Relaxed structures from a DFT study of the Si adatom on Si-terminated C49 ZrSi2(130)

They can include metastable forms and reference structures, such as a clean host or a free molecule. Learned potentials proposed many of the starting structures, and made any amorphous part.

A slab (Si53Zr24), relaxed in r2SCAN with the first 36 atoms held:
77
Lattice="7.3328 -9.2654 0 7.3328 9.2654 0 0 0 24" pbc="T T F"
Si 4.583 -1.419 6.5
Si 8.249 -1.419 6.5
Si 11.916 -1.419 6.5
Si 8.249 7.846 6.5
Zr 8.249 -7.868 6.702
Zr 4.583 1.397 6.702
Zr 8.249 1.397 6.702
Zr 11.916 1.397 6.702
Si 4.583 -4.888 6.783
Si 8.249 -4.888 6.783
Si 4.583 4.377 6.783
Si 8.249 4.377 6.783
Si 6.416 -6.121 7.7
Si 2.75 3.145 7.7
Si 6.416 3.145 7.7
Si 10.083 3.145 7.7
Zr 2.75 -3.14 7.781
Zr 6.416 -3.14 7.781
Zr 10.083 -3.14 7.781
Zr 6.416 6.125 7.781
Si 2.75 -0.324 7.983
Si 6.416 -0.324 7.983
Si 10.083 -0.324 7.983
Si 13.749 -0.324 7.983
Si 0.917 0.782 9.458
Si 4.583 0.782 9.458
Si 8.249 0.782 9.458
Si 11.916 0.782 9.458
Zr 4.583 -5.667 9.661
Zr 8.249 -5.667 9.661
Si 4.583 -2.686 9.742
Si 8.249 -2.686 9.742
Si 11.916 -2.686 9.742
Zr 4.583 3.599 9.661
Zr 8.249 3.599 9.661
Si 8.249 6.579 9.742
Si 6.418 -3.904 10.662
Si 10.092 -3.906 10.653
Si 10.087 5.35 10.711
Si 6.409 5.363 10.661
Zr 2.751 -0.959 10.785
Zr 6.411 -0.956 10.789
Zr 13.748 -0.952 10.794
Zr 10.082 -0.937 10.785
Si 6.399 1.834 10.932
Si 6.442 -7.409 10.967
Si 2.728 1.849 10.972
Si 10.076 1.864 10.959
Si 11.908 2.887 12.231
Si 4.574 2.895 12.273
Si 8.211 2.895 12.27
Si 8.258 -6.296 12.41
Zr 4.628 -3.476 12.639
Zr 8.283 -3.394 12.583
Zr 8.222 5.791 12.645
Zr 11.894 -3.473 12.661
Si 0.928 -0.618 12.839
Si 4.563 -0.618 12.836
Si 8.255 -0.507 12.823
Si 11.906 -0.542 12.835
Zr 6.439 -8.022 13.639
Zr 2.758 1.211 13.629
Zr 6.364 1.269 13.604
Zr 10.074 1.331 13.629
Si 6.453 4.037 13.777
Si 6.39 7.628 13.829
Si 6.436 -1.577 13.852
Si 10.066 -1.576 13.863
Si 2.759 -1.658 13.954
Si 6.585 -5.224 14.098
Si 9.796 -5.145 14.087
Si 11.595 3.527 14.468
Si 8.68 3.615 14.518
Si 4.511 3.133 14.739
Si 10.17 5.479 14.956
Si 8.278 -6.623 15.145
Si 7.237 -3.302 15.224

A slab (Si53Zr24), relaxed in r2SCAN with the first 36 atoms held:
77
Lattice="7.3328 -9.2654 0 7.3328 9.2654 0 0 0 24" pbc="T T F"
Si 4.583 -1.419 6.5
Si 8.249 -1.419 6.5
Si 11.916 -1.419 6.5
Si 8.249 7.846 6.5
Zr 8.249 -7.868 6.702
Zr 4.583 1.397 6.702
Zr 8.249 1.397 6.702
Zr 11.916 1.397 6.702
Si 4.583 -4.888 6.783
Si 8.249 -4.888 6.783
Si 4.583 4.377 6.783
Si 8.249 4.377 6.783
Si 6.416 -6.121 7.7
Si 2.75 3.145 7.7
Si 6.416 3.145 7.7
Si 10.083 3.145 7.7
Zr 2.75 -3.14 7.781
Zr 6.416 -3.14 7.781
Zr 10.083 -3.14 7.781
Zr 6.416 6.125 7.781
Si 2.75 -0.324 7.983
Si 6.416 -0.324 7.983
Si 10.083 -0.324 7.983
Si 13.749 -0.324 7.983
Si 0.917 0.782 9.458
Si 4.583 0.782 9.458
Si 8.249 0.782 9.458
Si 11.916 0.782 9.458
Zr 4.583 -5.667 9.661
Zr 8.249 -5.667 9.661
Si 4.583 -2.686 9.742
Si 8.249 -2.686 9.742
Si 11.916 -2.686 9.742
Zr 4.583 3.599 9.661
Zr 8.249 3.599 9.661
Si 8.249 6.579 9.742
Si 10.083 -3.905 10.634
Si 6.415 -3.916 10.672
Si 6.418 5.349 10.672
Si 10.083 5.359 10.664
Zr 2.75 -0.962 10.77
Zr 6.418 -0.957 10.78
Zr 10.082 -0.952 10.779
Zr 13.747 -0.957 10.78
Si 2.75 1.835 10.932
Si 6.441 -7.406 10.966
Si 10.082 1.83 10.954
Si 6.392 1.858 10.965
Si 8.276 2.895 12.255
Si 11.888 2.895 12.256
Si 8.242 -6.294 12.396
Si 4.591 2.972 12.395
Zr 4.592 -3.471 12.645
Zr 8.25 -3.417 12.572
Zr 11.916 -3.417 12.573
Zr 8.241 5.794 12.645
Si 0.92 -0.572 12.796
Si 4.58 -0.572 12.797
Si 8.255 -0.561 12.83
Si 11.91 -0.561 12.829
Zr 6.406 -8.018 13.647
Zr 6.425 1.247 13.647
Zr 10.082 1.291 13.643
Si 10.083 -5.155 13.742
Zr 2.75 1.266 13.653
Si 10.083 4.082 13.725
Si 2.75 -1.623 13.821
Si 6.4 -1.625 13.82
Si 10.082 -1.639 13.816
Si 6.432 7.64 13.82
Si 6.914 -5.184 14.181
Si 5.915 4.08 14.182
Si 8.109 3.238 14.668
Si 12.055 3.238 14.67
Si 8.113 -6.975 15.386
Si 4.719 2.288 15.39
Si 2.749 3.387 15.939

A slab (Si53Zr24), relaxed in r2SCAN with the first 36 atoms held:
77
Lattice="7.3328 -9.2654 0 7.3328 9.2654 0 0 0 24" pbc="T T F"
Si 4.583 -1.419 6.5
Si 8.249 -1.419 6.5
Si 11.916 -1.419 6.5
Si 8.249 7.846 6.5
Zr 8.249 -7.868 6.702
Zr 4.583 1.397 6.702
Zr 8.249 1.397 6.702
Zr 11.916 1.397 6.702
Si 4.583 -4.888 6.783
Si 8.249 -4.888 6.783
Si 4.583 4.377 6.783
Si 8.249 4.377 6.783
Si 6.416 -6.121 7.7
Si 2.75 3.145 7.7
Si 6.416 3.145 7.7
Si 10.083 3.145 7.7
Zr 2.75 -3.14 7.781
Zr 6.416 -3.14 7.781
Zr 10.083 -3.14 7.781
Zr 6.416 6.125 7.781
Si 2.75 -0.324 7.983
Si 6.416 -0.324 7.983
Si 10.083 -0.324 7.983
Si 13.749 -0.324 7.983
Si 0.917 0.782 9.458
Si 4.583 0.782 9.458
Si 8.249 0.782 9.458
Si 11.916 0.782 9.458
Zr 4.583 -5.667 9.661
Zr 8.249 -5.667 9.661
Si 4.583 -2.686 9.742
Si 8.249 -2.686 9.742
Si 11.916 -2.686 9.742
Zr 4.583 3.599 9.661
Zr 8.249 3.599 9.661
Si 8.249 6.579 9.742
Si 6.42 -3.907 10.658
Si 10.077 -3.906 10.655
Si 6.421 5.367 10.656
Si 10.086 5.352 10.701
Zr 2.752 -0.959 10.792
Zr 6.417 -0.953 10.797
Zr 10.058 -0.951 10.769
Zr 13.76 -0.95 10.761
Si 6.426 -7.413 10.892
Si 2.736 1.837 10.942
Si 10.094 1.871 10.938
Si 6.402 1.828 10.954
Si 8.204 2.898 12.235
Si 4.544 2.941 12.328
Si 8.228 -6.324 12.434
Si 11.939 2.965 12.353
Zr 4.613 -3.452 12.629
Zr 11.916 -3.466 12.618
Zr 8.265 -3.447 12.627
Si 11.899 -0.525 12.63
Zr 8.232 5.765 12.659
Si 4.578 -0.57 12.832
Si 0.903 -0.622 12.867
Si 8.26 -0.571 12.882
Zr 2.754 1.247 13.623
Zr 13.7 1.202 13.576
Zr 6.41 1.29 13.643
Zr 10.112 1.283 13.601
Si 9.993 -5.235 13.761
Si 6.356 4.055 13.785
Si 6.331 7.609 13.806
Si 6.465 -5.239 13.852
Si 2.749 -1.661 13.852
Si 6.405 -1.619 13.872
Si 10.157 -1.624 13.872
Si 10.693 3.979 14.234
Si 8.418 3.277 14.596
Si 4.487 3.046 14.886
Si 11.846 -0.358 15.249
Si 11.846 2.096 15.621
Si 6.744 -6.523 15.786

A slab (Si53Zr24), relaxed in r2SCAN with the first 36 atoms held:
77
Lattice="7.3328 -9.2654 0 7.3328 9.2654 0 0 0 24" pbc="T T F"
Si 4.583 -1.419 6.5
Si 8.249 -1.419 6.5
Si 11.916 -1.419 6.5
Si 8.249 7.846 6.5
Zr 8.249 -7.868 6.702
Zr 4.583 1.397 6.702
Zr 8.249 1.397 6.702
Zr 11.916 1.397 6.702
Si 4.583 -4.888 6.783
Si 8.249 -4.888 6.783
Si 4.583 4.377 6.783
Si 8.249 4.377 6.783
Si 6.416 -6.121 7.7
Si 2.75 3.145 7.7
Si 6.416 3.145 7.7
Si 10.083 3.145 7.7
Zr 2.75 -3.14 7.781
Zr 6.416 -3.14 7.781
Zr 10.083 -3.14 7.781
Zr 6.416 6.125 7.781
Si 2.75 -0.324 7.983
Si 6.416 -0.324 7.983
Si 10.083 -0.324 7.983
Si 13.749 -0.324 7.983
Si 0.917 0.782 9.458
Si 4.583 0.782 9.458
Si 8.249 0.782 9.458
Si 11.916 0.782 9.458
Zr 4.583 -5.667 9.661
Zr 8.249 -5.667 9.661
Si 4.583 -2.686 9.742
Si 8.249 -2.686 9.742
Si 11.916 -2.686 9.742
Zr 4.583 3.599 9.661
Zr 8.249 3.599 9.661
Si 8.249 6.579 9.742
Si 6.417 -3.901 10.655
Si 10.082 -3.901 10.655
Si 6.418 5.359 10.651
Si 10.081 5.359 10.651
Zr 6.414 -0.957 10.803
Zr 10.085 -0.957 10.803
Zr 2.772 -0.948 10.763
Zr 13.726 -0.948 10.763
Si 6.407 -7.418 10.942
Si 2.759 1.848 10.942
Si 6.417 1.833 10.946
Si 10.082 1.833 10.946
Si 8.249 -6.342 12.332
Si 4.606 2.925 12.321
Si 8.249 2.91 12.319
Si 11.893 2.925 12.321
Zr 4.562 -3.455 12.63
Zr 8.249 -3.458 12.642
Si 0.917 -0.495 12.594
Zr 4.604 5.81 12.63
Zr 8.249 5.815 12.63
Si 4.579 -0.557 12.831
Si 8.249 -0.601 12.849
Si 11.92 -0.557 12.831
Zr 6.476 -8.019 13.634
Zr 2.69 1.246 13.634
Zr 6.419 1.255 13.62
Zr 10.08 1.255 13.62
Si 6.405 -5.205 13.773
Si 10.093 -5.205 13.773
Si 2.718 -1.66 13.757
Si 6.404 4.05 13.809
Si 10.094 4.05 13.809
Si 6.448 7.606 13.757
Si 6.402 -1.627 13.883
Si 10.097 -1.627 13.883
Si 4.557 3.001 14.904
Si 8.249 3.022 14.909
Si 11.941 3.001 14.904
Si 8.249 -6.073 15.008
Si 0.916 -0.721 15.098

A slab (Si53Zr24), relaxed in r2SCAN with the first 36 atoms held:
77
Lattice="7.3328 -9.2654 0 7.3328 9.2654 0 0 0 24" pbc="T T F"
Si 4.583 -1.419 6.5
Si 8.249 -1.419 6.5
Si 11.916 -1.419 6.5
Si 8.249 7.846 6.5
Zr 8.249 -7.868 6.702
Zr 4.583 1.397 6.702
Zr 8.249 1.397 6.702
Zr 11.916 1.397 6.702
Si 4.583 -4.888 6.783
Si 8.249 -4.888 6.783
Si 4.583 4.377 6.783
Si 8.249 4.377 6.783
Si 6.416 -6.121 7.7
Si 2.75 3.145 7.7
Si 6.416 3.145 7.7
Si 10.083 3.145 7.7
Zr 2.75 -3.14 7.781
Zr 6.416 -3.14 7.781
Zr 10.083 -3.14 7.781
Zr 6.416 6.125 7.781
Si 2.75 -0.324 7.983
Si 6.416 -0.324 7.983
Si 10.083 -0.324 7.983
Si 13.749 -0.324 7.983
Si 0.917 0.782 9.458
Si 4.583 0.782 9.458
Si 8.249 0.782 9.458
Si 11.916 0.782 9.458
Zr 4.583 -5.667 9.661
Zr 8.249 -5.667 9.661
Si 4.583 -2.686 9.742
Si 8.249 -2.686 9.742
Si 11.916 -2.686 9.742
Zr 4.583 3.599 9.661
Zr 8.249 3.599 9.661
Si 8.249 6.579 9.742
Si 10.087 -3.91 10.638
Si 6.412 5.364 10.642
Si 6.417 -3.911 10.679
Si 10.086 5.368 10.657
Zr 2.751 -0.952 10.793
Zr 6.417 -0.96 10.797
Zr 10.082 -0.955 10.785
Zr 13.747 -0.953 10.783
Si 6.418 -7.409 10.932
Si 2.746 1.842 10.931
Si 6.41 1.831 10.943
Si 10.068 1.833 10.948
Si 4.569 2.948 12.317
Si 8.216 2.913 12.322
Si 11.878 2.892 12.271
Si 8.259 -6.367 12.371
Zr 11.914 -3.455 12.621
Zr 8.288 -3.426 12.601
Zr 8.221 5.825 12.612
Zr 4.582 -3.492 12.663
Si 0.92 -0.558 12.847
Si 4.587 -0.592 12.817
Si 11.905 -0.554 12.784
Si 8.245 -0.564 12.864
Zr 6.368 -7.996 13.618
Zr 2.8 1.25 13.598
Zr 6.388 1.27 13.634
Si 9.966 -5.226 13.745
Zr 10.133 1.29 13.703
Si 9.986 4.078 13.715
Si 2.749 -1.636 13.85
Si 10.098 -1.622 13.832
Si 6.396 4.056 13.783
Si 6.396 7.667 13.826
Si 6.407 -1.641 13.864
Si 6.928 -5.175 14.105
Si 4.686 -5.799 14.694
Si 8.218 3.034 14.923
Si 4.484 3.093 14.853
Si 12.006 1.409 15.869
Si 6.563 -6.41 16.104

A slab (Si53Zr24), relaxed in r2SCAN with the first 36 atoms held:
77
Lattice="7.3328 -9.2654 0 7.3328 9.2654 0 0 0 24" pbc="T T F"
Si 4.583 -1.419 6.5
Si 8.249 -1.419 6.5
Si 11.916 -1.419 6.5
Si 8.249 7.846 6.5
Zr 8.249 -7.868 6.702
Zr 4.583 1.397 6.702
Zr 8.249 1.397 6.702
Zr 11.916 1.397 6.702
Si 4.583 -4.888 6.783
Si 8.249 -4.888 6.783
Si 4.583 4.377 6.783
Si 8.249 4.377 6.783
Si 6.416 -6.121 7.7
Si 2.75 3.145 7.7
Si 6.416 3.145 7.7
Si 10.083 3.145 7.7
Zr 2.75 -3.14 7.781
Zr 6.416 -3.14 7.781
Zr 10.083 -3.14 7.781
Zr 6.416 6.125 7.781
Si 2.75 -0.324 7.983
Si 6.416 -0.324 7.983
Si 10.083 -0.324 7.983
Si 13.749 -0.324 7.983
Si 0.917 0.782 9.458
Si 4.583 0.782 9.458
Si 8.249 0.782 9.458
Si 11.916 0.782 9.458
Zr 4.583 -5.667 9.661
Zr 8.249 -5.667 9.661
Si 4.583 -2.686 9.742
Si 8.249 -2.686 9.742
Si 11.916 -2.686 9.742
Zr 4.583 3.599 9.661
Zr 8.249 3.599 9.661
Si 8.249 6.579 9.742
Si 10.086 -3.899 10.649
Si 6.416 5.365 10.637
Si 10.082 5.363 10.638
Si 6.415 -3.924 10.747
Zr 6.41 -0.963 10.809
Zr 10.088 -0.956 10.809
Zr 2.766 -0.948 10.768
Zr 13.73 -0.935 10.771
Si 6.415 1.822 10.941
Si 6.414 -7.39 10.951
Si 2.758 1.85 10.952
Si 10.082 1.837 10.96
Si 11.894 2.922 12.236
Si 8.268 -6.371 12.254
Si 4.623 2.937 12.333
Si 8.238 2.906 12.333
Zr 4.499 -3.481 12.648
Si 0.92 -0.492 12.634
Zr 4.624 5.822 12.624
Zr 8.246 5.8 12.6
Zr 8.315 -3.476 12.653
Si 4.557 -0.618 12.894
Si 8.24 -0.609 12.864
Si 11.943 -0.539 12.872
Zr 6.405 1.233 13.633
Zr 10.084 1.272 13.638
Zr 6.462 -7.959 13.658
Zr 2.7 1.278 13.695
Si 10.183 -5.207 13.754
Si 6.411 -1.732 13.842
Si 6.412 4.036 13.827
Si 10.015 4.039 13.813
Si 6.496 7.644 13.825
Si 2.648 -1.65 13.85
Si 10.104 -1.629 13.862
Si 4.829 -5.851 14.507
Si 7.991 -5.746 14.546
Si 4.583 2.99 14.947
Si 8.229 2.982 14.939
Si 0.867 -0.493 15.243
Si 8.3 -7.558 15.995

A slab (Si78Zr36), relaxed in r2SCAN with the first 54 atoms held:
114
Lattice="10.9992 -9.2654 0 10.9992 9.2654 0 0 0 24" pbc="T T F"
Si 4.583 -1.419 6.5
Si 8.249 -1.419 6.5
Si 11.916 -1.419 6.5
Si 15.582 -1.419 6.5
Si 19.249 -1.419 6.5
Si 11.916 7.846 6.5
Zr 11.916 -7.868 6.702
Zr 4.583 1.397 6.702
Zr 8.249 1.397 6.702
Zr 11.916 1.397 6.702
Zr 15.582 1.397 6.702
Zr 19.249 1.397 6.702
Si 8.249 -4.888 6.783
Si 11.916 -4.888 6.783
Si 15.582 -4.888 6.783
Si 8.249 4.377 6.783
Si 11.916 4.377 6.783
Si 15.582 4.377 6.783
Si 10.083 -6.121 7.7
Si 13.749 -6.121 7.7
Si 6.416 3.145 7.7
Si 10.083 3.145 7.7
Si 13.749 3.145 7.7
Si 17.415 3.145 7.7
Zr 6.416 -3.14 7.781
Zr 10.083 -3.14 7.781
Zr 13.749 -3.14 7.781
Zr 17.415 -3.14 7.781
Zr 10.083 6.125 7.781
Zr 13.749 6.125 7.781
Si 2.75 -0.324 7.983
Si 6.416 -0.324 7.983
Si 10.083 -0.324 7.983
Si 13.749 -0.324 7.983
Si 17.415 -0.324 7.983
Si 21.082 -0.324 7.983
Si 11.916 -8.483 9.458
Si 4.583 0.782 9.458
Si 8.249 0.782 9.458
Si 11.916 0.782 9.458
Si 15.582 0.782 9.458
Si 19.249 0.782 9.458
Zr 8.249 -5.667 9.661
Zr 11.916 -5.667 9.661
Si 4.583 -2.686 9.742
Si 8.249 -2.686 9.742
Si 11.916 -2.686 9.742
Si 15.582 -2.686 9.742
Zr 4.583 3.599 9.661
Zr 8.249 3.599 9.661
Zr 11.916 3.599 9.661
Zr 15.582 3.599 9.661
Si 8.249 6.579 9.742
Si 11.916 6.579 9.742
Si 6.416 -3.907 10.653
Si 10.083 -3.907 10.653
Si 13.749 -3.907 10.653
Si 6.416 5.359 10.653
Si 10.083 5.359 10.653
Si 13.749 5.359 10.653
Zr 2.75 -0.958 10.795
Zr 6.416 -0.958 10.795
Zr 10.083 -0.958 10.795
Zr 13.749 -0.958 10.795
Zr 17.415 -0.958 10.795
Zr 10.083 8.307 10.795
Si 10.083 -7.431 10.938
Si 2.75 1.834 10.938
Si 6.416 1.834 10.938
Si 10.083 1.834 10.938
Si 13.749 1.834 10.938
Si 17.415 1.834 10.938
Si 8.249 -6.355 12.316
Si 11.916 -6.355 12.316
Si 4.583 2.911 12.316
Si 8.249 2.911 12.316
Si 11.916 2.911 12.316
Si 15.582 2.911 12.316
Zr 4.583 -3.461 12.628
Zr 8.249 -3.461 12.628
Zr 11.916 -3.461 12.628
Zr 15.582 -3.461 12.628
Zr 8.249 5.804 12.628
Zr 11.916 5.804 12.628
Si 0.917 -0.59 12.824
Si 4.583 -0.59 12.824
Si 8.249 -0.59 12.824
Si 11.916 -0.59 12.824
Si 15.582 -0.59 12.824
Si 19.249 -0.59 12.824
Zr 10.083 -8.017 13.62
Zr 2.75 1.249 13.62
Zr 6.416 1.249 13.62
Zr 10.083 1.249 13.62
Zr 13.749 1.249 13.62
Zr 17.415 1.249 13.62
Si 6.416 -5.223 13.772
Si 10.083 -5.223 13.772
Si 13.749 -5.223 13.772
Si 6.416 4.042 13.772
Si 10.083 4.042 13.772
Si 13.749 4.042 13.772
Si 2.75 -1.628 13.858
Si 6.416 -1.628 13.858
Si 10.083 -1.628 13.858
Si 13.749 -1.628 13.858
Si 17.415 -1.628 13.858
Si 10.083 7.637 13.858
Si 8.249 -6.244 14.908
Si 11.916 -6.244 14.908
Si 4.583 3.021 14.908
Si 8.249 3.021 14.908
Si 11.916 3.021 14.908
Si 15.582 3.021 14.908

A slab (Si79Zr36), relaxed in r2SCAN with the first 54 atoms held:
115
Lattice="10.9992 -9.2654 0 10.9992 9.2654 0 0 0 24" pbc="T T F"
Si 4.583 -1.419 6.5
Si 8.249 -1.419 6.5
Si 11.916 -1.419 6.5
Si 15.582 -1.419 6.5
Si 19.249 -1.419 6.5
Si 11.916 7.846 6.5
Zr 11.916 -7.868 6.702
Zr 4.583 1.397 6.702
Zr 8.249 1.397 6.702
Zr 11.916 1.397 6.702
Zr 15.582 1.397 6.702
Zr 19.249 1.397 6.702
Si 8.249 -4.888 6.783
Si 11.916 -4.888 6.783
Si 15.582 -4.888 6.783
Si 8.249 4.377 6.783
Si 11.916 4.377 6.783
Si 15.582 4.377 6.783
Si 10.083 -6.121 7.7
Si 13.749 -6.121 7.7
Si 6.416 3.145 7.7
Si 10.083 3.145 7.7
Si 13.749 3.145 7.7
Si 17.415 3.145 7.7
Zr 6.416 -3.14 7.781
Zr 10.083 -3.14 7.781
Zr 13.749 -3.14 7.781
Zr 17.415 -3.14 7.781
Zr 10.083 6.125 7.781
Zr 13.749 6.125 7.781
Si 2.75 -0.324 7.983
Si 6.416 -0.324 7.983
Si 10.083 -0.324 7.983
Si 13.749 -0.324 7.983
Si 17.415 -0.324 7.983
Si 21.082 -0.324 7.983
Si 11.916 -8.483 9.458
Si 4.583 0.782 9.458
Si 8.249 0.782 9.458
Si 11.916 0.782 9.458
Si 15.582 0.782 9.458
Si 19.249 0.782 9.458
Zr 8.249 -5.667 9.661
Zr 11.916 -5.667 9.661
Si 4.583 -2.686 9.742
Si 8.249 -2.686 9.742
Si 11.916 -2.686 9.742
Si 15.582 -2.686 9.742
Zr 4.583 3.599 9.661
Zr 8.249 3.599 9.661
Zr 11.916 3.599 9.661
Zr 15.582 3.599 9.661
Si 8.249 6.579 9.742
Si 11.916 6.579 9.742
Si 6.418 -3.907 10.654
Si 10.081 -3.91 10.663
Si 13.75 -3.91 10.663
Si 6.415 5.358 10.654
Si 10.085 5.36 10.651
Si 13.747 5.36 10.651
Zr 2.754 -0.956 10.793
Zr 6.419 -0.96 10.791
Zr 10.084 -0.961 10.79
Zr 13.748 -0.961 10.79
Zr 17.412 -0.96 10.791
Zr 10.079 8.309 10.793
Si 6.418 1.829 10.942
Si 10.085 1.83 10.94
Si 13.747 1.829 10.94
Si 17.413 1.829 10.942
Si 10.106 -7.404 10.968
Si 2.726 1.861 10.968
Si 8.205 -6.384 12.279
Si 4.627 2.881 12.279
Si 8.261 2.901 12.315
Si 11.916 2.903 12.315
Si 15.571 2.901 12.315
Si 11.916 -6.306 12.381
Zr 4.575 -3.465 12.623
Zr 8.245 -3.485 12.642
Zr 15.586 -3.485 12.642
Zr 11.916 -3.43 12.608
Zr 8.258 5.801 12.623
Zr 11.916 5.798 12.636
Si 0.917 -0.582 12.806
Si 4.589 -0.596 12.828
Si 8.25 -0.597 12.818
Si 11.916 -0.6 12.848
Si 15.582 -0.597 12.818
Si 19.243 -0.596 12.828
Zr 10.071 -8.029 13.618
Zr 2.761 1.237 13.618
Zr 6.426 1.243 13.622
Zr 10.084 1.242 13.624
Zr 13.748 1.242 13.624
Zr 17.405 1.243 13.622
Si 6.4 -5.218 13.757
Si 6.421 -1.645 13.846
Si 17.411 -1.645 13.846
Si 6.432 4.048 13.757
Si 10.072 4.033 13.77
Si 13.759 4.033 13.77
Si 10.073 -1.651 13.853
Si 13.759 -1.651 13.853
Si 2.744 -1.625 13.854
Si 10.089 7.641 13.854
Si 10.335 -5.133 14.049
Si 13.496 -5.133 14.049
Si 8.332 -6.143 14.763
Si 4.5 3.122 14.763
Si 8.243 3.01 14.914
Si 11.916 3.027 14.893
Si 15.589 3.01 14.914
Si 11.916 -6.671 15.188
Si 11.916 -4.334 15.662

A slab (Si79Zr36), relaxed in r2SCAN with the first 54 atoms held:
115
Lattice="10.9992 -9.2654 0 10.9992 9.2654 0 0 0 24" pbc="T T F"
Si 4.583 -1.419 6.5
Si 8.249 -1.419 6.5
Si 11.916 -1.419 6.5
Si 15.582 -1.419 6.5
Si 19.249 -1.419 6.5
Si 11.916 7.846 6.5
Zr 11.916 -7.868 6.702
Zr 4.583 1.397 6.702
Zr 8.249 1.397 6.702
Zr 11.916 1.397 6.702
Zr 15.582 1.397 6.702
Zr 19.249 1.397 6.702
Si 8.249 -4.888 6.783
Si 11.916 -4.888 6.783
Si 15.582 -4.888 6.783
Si 8.249 4.377 6.783
Si 11.916 4.377 6.783
Si 15.582 4.377 6.783
Si 10.083 -6.121 7.7
Si 13.749 -6.121 7.7
Si 6.416 3.145 7.7
Si 10.083 3.145 7.7
Si 13.749 3.145 7.7
Si 17.415 3.145 7.7
Zr 6.416 -3.14 7.781
Zr 10.083 -3.14 7.781
Zr 13.749 -3.14 7.781
Zr 17.415 -3.14 7.781
Zr 10.083 6.125 7.781
Zr 13.749 6.125 7.781
Si 2.75 -0.324 7.983
Si 6.416 -0.324 7.983
Si 10.083 -0.324 7.983
Si 13.749 -0.324 7.983
Si 17.415 -0.324 7.983
Si 21.082 -0.324 7.983
Si 11.916 -8.483 9.458
Si 4.583 0.782 9.458
Si 8.249 0.782 9.458
Si 11.916 0.782 9.458
Si 15.582 0.782 9.458
Si 19.249 0.782 9.458
Zr 8.249 -5.667 9.661
Zr 11.916 -5.667 9.661
Si 4.583 -2.686 9.742
Si 8.249 -2.686 9.742
Si 11.916 -2.686 9.742
Si 15.582 -2.686 9.742
Zr 4.583 3.599 9.661
Zr 8.249 3.599 9.661
Zr 11.916 3.599 9.661
Zr 15.582 3.599 9.661
Si 8.249 6.579 9.742
Si 11.916 6.579 9.742
Si 13.752 -3.908 10.65
Si 6.409 -3.912 10.656
Si 10.08 -3.915 10.705
Si 6.417 5.361 10.654
Si 10.085 5.365 10.658
Si 13.746 5.357 10.671
Zr 2.754 -0.957 10.789
Zr 6.417 -0.965 10.786
Zr 10.082 -0.957 10.783
Zr 13.743 -0.962 10.792
Zr 17.417 -0.951 10.793
Zr 10.086 8.323 10.8
Si 2.764 1.833 10.929
Si 6.425 1.825 10.946
Si 10.08 1.831 10.946
Si 10.08 -7.405 10.961
Si 13.769 1.855 10.973
Si 17.384 1.86 10.963
Si 8.253 -6.379 12.235
Si 11.947 -6.378 12.275
Si 4.612 2.905 12.313
Si 8.247 2.903 12.315
Si 11.87 2.885 12.281
Si 15.57 2.96 12.378
Zr 8.207 -3.492 12.63
Zr 11.946 -3.489 12.641
Zr 15.582 -3.475 12.64
Zr 4.581 -3.437 12.622
Zr 8.251 5.816 12.627
Zr 11.903 5.801 12.652
Si 4.585 -0.587 12.839
Si 15.583 -0.576 12.809
Si 19.255 -0.551 12.839
Si 0.915 -0.534 12.829
Si 8.281 -0.64 12.851
Si 11.885 -0.637 12.862
Zr 10.078 -7.944 13.627
Zr 6.432 1.239 13.627
Zr 10.075 1.233 13.624
Zr 13.73 1.232 13.625
Zr 17.402 1.247 13.622
Zr 2.798 1.257 13.612
Si 13.72 -5.251 13.778
Si 6.415 -1.655 13.834
Si 2.726 -1.632 13.837
Si 13.763 -1.641 13.844
Si 17.42 -1.617 13.84
Si 6.428 4.04 13.784
Si 10.071 4.044 13.771
Si 10.094 7.672 13.852
Si 6.196 -5.181 14.043
Si 10.075 -1.694 13.963
Si 14.001 4.122 14.048
Si 8.482 -5.714 14.485
Si 11.49 -5.668 14.525
Si 11.999 3.117 14.765
Si 4.576 3.022 14.883
Si 8.258 3.011 14.91
Si 10.002 -3.823 14.98
Si 15.59 2.609 15.201
Si 15.594 4.942 15.643
